Calculated properties

r²SCAN gives NiCu3 (space group Pm-3m) a volume of 11.2 Å³ per atom.